DFT results

An ordered monolayer of the amine C10H6F17N (R-NH2 → RNH2*, R = 1H,1H,2H,2H-perfluorodecyl) on adsorbate-free rutile-type TiO2(110) (2.09 molecules/nm², 2 per cell) was studied in rev-vdW-DF2 (remark: sensitive to the slab's thickness), where its number of tail bonds in the gauche conformation equals 0 per cell, its mean number of surface anchoring bonds equals 1 per molecule and its average N(molecule)–Ti(surface) bond distance equals 2.27 Å.

An ordered monolayer of the amine C18H39N (R-NH2 → RNH2*, R = octadecyl) on (111) face of bare gold (4.58 molecules/nm², 1 per cell) was studied in rev-vdW-DF2 (remark: without the herringbone reconstruction), where its number of tail bonds in the gauche conformation equals 0 per cell, its mean number of surface anchoring bonds equals 1 per molecule and its N_ads–Au_surf bond distance equals 2.51 Å.

An ordered monolayer of the thiol C4H10S (R-SH → RS* + ½ H2, R = butyl) on (0001) face of bare rhenium (5.08 molecules/nm², 1 per cell) was studied in rev-vdW-DF2, where its number of tail bonds in the gauche conformation equals 0 per cell, its mean number of surface anchoring bonds equals 3 per molecule and its average S(molecule)–Re(surface) bond distance equals 2.61 Å.

An ordered monolayer of the sulfonic acid C10H5F17O3S (R-SO3H → RSO3* + H*, R = 1H,1H,2H,2H-perfluorodecyl, H* on a surface anion) on bare hexagonal La2O3(0001) (2.99 molecules per nm², 2 per cell) was studied in rev-vdW-DF2 (remark: includes a rearrangement of the surface), where its number of tail bonds in the gauche conformation equals 1 per cell, its mean number of surface anchoring bonds equals 3 per molecule and its average O(molecule)–La(surface) bond distance equals 2.70 Å.

An ordered monolayer of the amine C18H39N (R-NH2 → RNH2*, R = octadecyl) on pristine m-ZrO2(001) (3.73 molecules/nm², 1 per cell) was studied in rev-vdW-DF2, where its number of tail bonds in the gauche conformation equals 0 per cell, its mean number of surface anchoring bonds equals 1 per molecule and its N_ads–Zr_surf bond distance equals 2.40 Å.

An ordered monolayer of the carboxylic acid C11H5F17O2 (R-COOH → RCOO* + H*, R = 1H,1H,2H,2H-perfluorodecyl, H* on a surface anion) on uncovered β-Ga2O3 (010) surface (2.91 molecules/nm², 2 per cell) was studied in rev-vdW-DF2, where its number of tail bonds in the gauche conformation equals 1 per cell, its mean number of surface anchoring bonds equals 2 per molecule and its average O(molecule)–Ga(surface) bond distance equals 2.02 Å.

Within rev-vdW-DF2, an ordered monolayer of the alcohol C12H26O (R-OH → RO* + ½ H2, R = dodecyl) on (111) face of bare rhodium (4.6 molecules/nm², 2 per cell) is found to have a number of tail bonds in the gauche conformation of 0 per cell, a mean number of surface anchoring bonds of 2.5 per molecule and an average O(molecule)–Rh(surface) bond distance of 2.14 Å.

An ordered monolayer of the phosphonic acid C11H26NO3P (R-PO(OH)2 → RPO3H* + ½ H2, R = 11-aminoundecyl) on pristine (110) face of RuAl (3.99 molecules/nm², 1 per cell) was studied in rev-vdW-DF2 (remark: r2SCAN+rVV10's magnetism here may be an artefact), where its number of tail bonds in the gauche conformation equals 0 per cell, its mean number of surface anchoring bonds equals 2 per molecule, its O_ads–Al_surf bond distance equals 1.91 Å and its O_ads–Ru_surf bond distance equals 2.18 Å.

Within rev-vdW-DF2, an ordered monolayer of the carboxylic acid C12H24O3 (R-COOH → RCOO* + ½ H2, R = 11-hydroxyundecyl) on (111) face of bare aluminum (4.84 molecules/nm², 1 per cell) is found to have a number of tail bonds in the gauche conformation of 0 per cell, a mean number of surface anchoring bonds of 2 per molecule and an average O(molecule)–Al(surface) bond distance of 1.92 Å.

Within rev-vdW-DF2, an ordered monolayer of the thiol C10H5F17S (R-SH → RS* + ½ H2, R = 1H,1H,2H,2H-perfluorodecyl) on bare Ir(111) (3.14 molecules per nm², 2 per cell) is found to have a number of tail bonds in the gauche conformation of 0 per cell, a mean number of surface anchoring bonds of 2.5 per molecule and an average S(molecule)–Ir(surface) bond distance of 2.47 Å.

An ordered monolayer of the aminosilane C16H37NSi (O-H* + R-SiMe2(NMe2) → O-SiMe2R* + HNMe2, R = dodecyl) on 4H-SiC(0001), with one OH on each top Si atom (2.04 molecules per nm², 1 per cell) was studied in rev-vdW-DF2 (remark: on the hexagonally stacked one of this polytype's two terraces), where its number of tail bonds in the gauche conformation equals 0 per cell, its mean number of surface anchoring bonds equals 1 per molecule and its Si_ads–O_surf bond distance equals 1.68 Å.

An ordered monolayer of the phosphonic acid C11H23O3P (R-PO(OH)2 → RPO3H* + ½ H2, R = undec-10-enyl) on (111) face of bare silver (4.63 molecules/nm², 1 per cell) was studied in rev-vdW-DF2, where its number of tail bonds in the gauche conformation equals 0 per cell, its mean number of surface anchoring bonds equals 3 per molecule and its average O(molecule)–Ag(surface) bond distance equals 2.40 Å.

An ordered monolayer of the alcohol C12H26O (R-OH → RO* + ½ H2, R = dodecyl) on (111) face of bare platinum (5 molecules/nm², 1 per cell) was studied in rev-vdW-DF2, where its number of tail bonds in the gauche conformation equals 0 per cell, its mean number of surface anchoring bonds equals 1 per molecule and its O_ads–Pt_surf bond distance equals 2.03 Å.

An ordered monolayer of the carboxylic acid C9H18O2 (R-COOH → RCOO* + ½ H2, R = octyl) on (111) face of bare palladium (4.36 molecules/nm², 2 per cell) was studied in rev-vdW-DF2 (remark: r2SCAN+rVV10's magnetism here may be an artefact), where its number of tail bonds in the gauche conformation equals 0 per cell, its mean number of surface anchoring bonds equals 2 per molecule and its average O(molecule)–Pd(surface) bond distance equals 2.10 Å.

Within rev-vdW-DF2, an ordered monolayer of the carboxylic acid C5H10O2 (R-COOH → RCOO* + ½ H2, R = butyl) on bare WC(0001), ending in W (5.47 molecules/nm², 2 per cell) (remark: a carboxylate has bent over, and binds through its carbon too) is found to have a number of tail bonds in the gauche conformation of 0 per cell, a mean number of surface anchoring bonds of 3.5 per molecule, an average O(molecule)–W(surface) bond distance of 2.06 Å and an average C(molecule)–W(surface) bond distance of 2.49 Å.

Within rev-vdW-DF2, an ordered monolayer of the phosphonic acid C12H27O3P (R-PO(OH)2 → RPO3H* + ½ H2, R = dodecyl) on (110) face of bare copper (4.46 molecules/nm², 2 per cell) is found to have a number of tail bonds in the gauche conformation of 0 per cell, a mean number of surface anchoring bonds of 2.5 per molecule and an average O(molecule)–Cu(surface) bond distance of 2.02 Å.